Task: estimate the r2SCAN+rVV10 result for a (110)-oriented surface of Zr<sub>2</sub>AgIn (P4/mmm, No. 123) (4.4 Å thin film).
Answer: DOS within ~0.2 eV of E<sub>F</sub> 1.384 states/eV per atom